Simulation summary

dissociation of adsorbed CH₃CH₂CH₂CH₂ into adsorbed CH₃CH₂CH₂CH and H on Ru(101̄5); r2SCAN+rVV10//rev-vdW-DF2 (remark: not checked against measurements); ΔE_rxn (species adsorbed separately): -0.22 eV
an isolated pair of neutral Cr and Hf atoms, lowest electronic state found, head-on collision, by centre-of-mass energy; scalar-relativistic ωB97M-V (remark: not checked against measurements; lacks spin-orbit coupling, which matters here); minimum internuclear distance at a collision energy of 1 eV: 1.809 angstrom; minimum internuclear distance at a collision energy of 3 eV: 1.667 angstrom; minimum internuclear distance at a collision energy of 10 eV: 1.468 angstrom; minimum internuclear distance at a collision energy of 30 eV: 1.267 angstrom; minimum internuclear distance at a collision energy of 100 eV: 1.036 angstrom
NH₂/NH-terminated amorphous Si₃N₄ (4.3 NH₂/nm², 4.3 NH/nm²), bis(cyclopentadienyl)dimethylhafnium adsorbed on a full inhibitor layer of acetylacetone (enol) (bound by Hacac + NH2* → C5H7O2* + NH3; 3.4 per nm²), less one molecule per cell,, surface cell area 1.16 nm²; r2SCAN+rVV10 (remark: not checked against measurements; one patch of a glass that a learned potential made; the slab has a lower form); adsorption energy for molecular (undissociated) adsorption, negative if favourable: -0.82 eV
the reaction SiCl2I* → SiClI* + Cl* on Si-terminated IrSi(011) (axes b < a < c); rev-vdW-DF2 (remark: not checked against measurements); ΔE_rxn (species adsorbed separately): -0.74 eV
Ru(0001) (clean) vs. a-HfO₂ (6.7 OH nm⁻²), initial uptake of (cyclopentadienyl)tris(dimethylamido)hafnium after the inhibitor diethyl sulfide (100 Pa; a full layer wherever it stays), precursor supplied at 10 Pa; transition-state theory on r2SCAN+rVV10 (no better than guessing on published processes) (remark: this method missed its lab check on sticking probabilities; first steps on ideal surfaces, not a film's selectivity; one patch of a glass that a learned potential made; this approach missed its lab check on selectivity; uptake on Ru(0001) is rough); log10 of the uptake rate ratio of Ru(0001) to HfO₂ at 150 °C: -12.8; log10 of the uptake rate ratio of Ru(0001) to HfO₂ at 250 °C: -12.4; log10 of the uptake rate ratio of Ru(0001) to HfO₂ at 350 °C: -12.2
Al(CH3)3 adsorbed on Al-terminated θ-CuAl2(001) precovered with 21.9 Cu per nm², 1.46 nm² cell; r2SCAN+rVV10//rev-vdW-DF2 (remark: the same calculation in rev-vdW-DF2 missed its lab check on clean surfaces; the surface itself rearranges; the layer rearranges into a lower form than its reference; an adsorbed state may be short-lived; the layer has a lower arrangement that the search missed; the layer is metastable); binding energy to the surface (negative if bound): -2.33 eV; ΔΔE_ads vs. clean surface (positive = weaker binding): -1.19 eV
aqueous half-reaction [Fe(C4H4O6)(H2O)4]⁺ + e⁻ ⇌ [Fe(C4H4O6)(H2O)3] + H2O, ligand, in any protonation state: L-tartrate; PBE0-D3(BJ)/SMD//B3LYP-D4 with no outer waters and a literature proton hydration energy (remark: the same calculation in ωB97M-V/SMD missed its lab check; the method's mean absolute error on like measurements is 0.38 V); standard electrode potential vs SHE: 0.82 V
InGaZnO₄ (amorphous), O atom (bonded to 2 In and 2 Zn at 1.93 to 2.25 Å), melt-quench model no. 7, without defects; LAK on r2SCAN geometries (remark: such values missed their lab check; a learned potential made the glass); ¹⁷O NMR quadrupolar coupling parameter C_Q: 1.77 MHz
amorphous multicomponent oxide with In, Ga and Zn cations in a mole ratio of 2:1:2, Zn atom (bonded to 4 O and 1 H; to 4 O without the defect; 1.69 Å from the defect) at an O vacancy holding two H (charge 0; as two H on metals; the missing O was bonded to 2 In, 1 Ga and 1 Zn; nearest metals Zn at 1.9 Å, In at 2.2 Å, Ga at 2.3 Å, In at 2.6 Å and Zn at 3.1 Å); HSE06 on r2SCAN geometries (remark: such values missed their lab check; a learned potential made the glass; includes a lasting rearrangement of the glass); ⁶⁷Zn quadrupole coupling constant (C_Q): 9.9 MHz
HfSiO₄ (space group I4₁/amd), V_{Hf} center, charge -3, spin 1/2, about Cs symmetry, nucleus: Hf with 8 O at 1.96 to 2.36 Å, 2.35 Å from the atom with the most spin; DD-PBE0 on HSE06 geometries (remark: this charge is never the stable one); Voronoi spin population of the atom: -0.008 electrons
substitutional N at the O site in a-InGaZnO with In:Ga:Zn = 2:1:1, O site whose first shell was In at 2.10, 2.17, 2.19 and 2.38 Å, electron chemical potential at the CBM, atomic chemical potentials set by ½N₂ and ½O₂; DFT-r2SCAN (remark: a learned potential made the glass; not checked against measurements, and a related check on crystals missed; a single hole may be bound too weakly; one site in one model); E^f (q = 0): 4.60 eV
gaseous Ni(C2H4)(CO)2⁺, doublet, cation of: dicarbonyl(ethylene)nickel; ωB97X-D3(BJ); zero-point energy: 1.862 eV
amorphous multicomponent oxide with In, Ga and Zn cations in a mole ratio of 4:2:3, O atom (neighbours Ga at 1.79 Å (which has 4 O), Zn at 2.03 Å (4 O), In at 2.06 Å (5 O); 2.32 Å from the defect) at an O vacancy (charge +2; the missing O was bonded to 2 In, 1 Ga and 1 Zn; nearest metals Ga at 2.1 Å, In at 2.4 Å, In at 2.5 Å, Zn at 2.7 Å and In at 3.0 Å), broadening = 1 eV, energy calibrated to expt. ZnO peak; LAK with a full core hole on r2SCAN geometries (remark: not checked against measurements; a learned potential made the glass); O K-edge XANES peak height (absolute cross section, peak 1 of 3): 1.14 Mb; peak absorption cross section at the oxygen K edge (2nd peak out of 3): 0.52 Mb; O K-edge NEXAFS cross section at the 3rd of 3 maxima: 0.43 Mb
SiOCH model surface of methylated a-SiO₂ (2.8 Si-CH₃/nm², 1.4 OH/nm²), reaction O-H* + HfCl4 → O-HfCl3* + HCl at a full inhibitor layer of acetic acid (bound by AcOH + OH* → C2H3O2* + H2O; 0.7 per nm²), 10 Pa gas pressure, 1.45 nm² cell; transition-state theory on rev-vdW-DF2//r2SCAN+rVV10 (remark: not checked against measurements; one patch of a glass that a learned potential made; the slab may have a lower form; with estimated vibrations); log10 of the net rate per site in s⁻¹ at 150 °C, for this reaction in the absence of competing ones: -4.0; log10 of the net rate per site in s⁻¹ at 250 °C, for this reaction in the absence of competing ones: -3.3; log10 of the net rate per site in s⁻¹ at 350 °C, for this reaction in the absence of competing ones: -2.8
polar o-phase (Pca21) HfO₂ (001) film with 6 layers of metal ions and vacuum on both sides, polar axis ∥ c, NH₃ coverage of 1 per 26 Å² cell on each face, face signs from as-cut P; r2SCAN+rVV10 (remark: not checked against measurements; the film left that phase as it relaxed, and what it became depends on the search); effective coordination number in cation layer 1, counted from the positively polarized surface: 6.0; effective coordination number in cation layer 2, counted from the positively polarized surface: 6.7; effective coordination number in cation layer 3, counted from the positively polarized surface: 6.8; effective coordination number in cation layer 4, counted from the positively polarized surface: 6.8; effective coordination number in cation layer 5, counted from the positively polarized surface: 6.7; effective coordination number in cation layer 6, counted from the positively polarized surface: 6.0
zinc blende ZnTe, Y_{Zn} center; r2SCAN+rVV10; d_min(Y–Zn), q = -1: 2.80 angstrom; Y dopant offset from the lattice site at q = -1: 0.33 angstrom
IrAl (CsCl prototype), Σ3 (112)[11̄0] symmetric tilt grain boundary, Si on Al site, substitutional at an Al site 1.3 Å from the GB plane, one solute per 0.88 nm²; DFT-r2SCAN (remark: not checked against measurements); E_seg relative to a substitutional site in bulk IrAl (negative if bound): -0.49 eV
amorphous In-Zn mixed oxide with a molar In-to-Zn ratio of 1:5, In atom (neighbours O at 2.12, 2.17, 2.20 and 2.33 Å; H at 1.73 Å; nearest metal Zn at 3.02 Å; 1.73 Å from the defect) at an O vacancy holding one H (charge -1; as H on metal; the missing O was bonded to 3 In; nearest metals In at 2.1 Å, In at 2.1 Å, In at 2.3 Å, In at 3.5 Å and Zn at 3.5 Å); DFT-r2SCAN (remark: not checked against measurements; a learned potential made the glass; it may ionize in a larger cell; metals trap two of the electrons, and in HSE06 such forms are almost never as stable as charge +1; without the cell's charged background, about 0.2 eV higher per unit of positive charge; with the core hole its sign may differ); initial-state In 1s core-level shift (CLS) from the mean In binding energy in the defect-free film: 0.19 eV; change in the atom's initial-state In 1s binding energy on introducing the defect: -0.14 eV
freestanding 1T-ZrS₂ monolayer with one O adatom; dielectric-dependent range-separated hybrid r2SCAN (remark: a charge is only barely stable); preferred charge state when the Fermi level lies at the middle of the band gap: 0.00 e; upper limit of the stable charge-state range: 2 e; smallest stable q (signed): -2 e
wurtzite ZnO (space group P63mc), Sb on Zn's site, charge +3, no free-carrier scattering, 1e20 defects/cm³; HSE06 (partly with r2SCAN force constants) + T-matrix and Boltzmann transport (remark: the same calculation in r2SCAN missed its lab check on dopants that give free carriers; the defect's scattering is probably a little low; the change in the bonds probably reaches beyond the atoms calculated); average phonon-defect scattering rate at 1.5 THz: 13 ns⁻¹; average phonon-defect scattering rate at 2 THz: 69 ns⁻¹; average phonon-defect scattering rate at 3 THz: 120 ns⁻¹; average phonon-defect scattering rate at 4 THz: 110 ns⁻¹
wurtzite AlN with Lu on 16.7% of the cation sites, (0001) film at +3% biaxial strain, one quasi-random Al40Lu8N48 cell, single domain; DFT-PBEsol (remark: the same calculation in r2SCAN+rVV10 missed its lab check); piezoelectric charge constant d33,f of a clamped film, perpendicular to the film plane: 13.63 pm/V
bare Si(100), with buckled dimers (p(2×2)), Si atom (bonded to N and 3 C; one of 2 alike) of intact adsorbed SiMe3(NHSiMe3), coverage 0.85 per nm²; HSE06 ΔSCF on r2SCAN+rVV10 geometries (remark: its lab check passed, but had no case like this; at best metastable, as a reacted form is lower); Si 2p3/2 binding energy (referenced to the vacuum level of the adsorbate-free surface, calibrated to one measured line): 106.67 eV; Si 2p3/2 CLS relative to the substrate component: 2.38 eV
α-PbO2-type TiO2 with 2 Sb for Ti and 2 N for O in 8 formula units, lowest arrangement found, stress-free; r2SCAN+rVV10 (remark: this method missed its lab check; these methods wrongly put other TiO2 phases below rutile; the α-PbO2-type cell's phonons weren't tested); ΔE_tot w.r.t. the rutile-type phase: -33.4 meV per formula unit
LaRu4B4 (space group P42/n), r2SCAN structure; r2SCAN+SOC + Boltzmann transport with a constant relaxation time (remark: the same calculation in r2SCAN missed its lab check on Hall coefficients for a constant mean free path); ordinary Hall effect (OHE) coefficient in a weak a-axis magnetic field at 295 K (negative for electrons): 10.1 ×10⁻¹⁰ m³/C; initial slope dρ_H/dB of the ordinary Hall resistivity at 295 K for B ∥ c (negative if electron-like): 2.07 ×10⁻¹⁰ m³/C; ordinary ⟨RH⟩ (295 K, B → 0, orientation average): 7.41 ×10⁻¹⁰ m³/C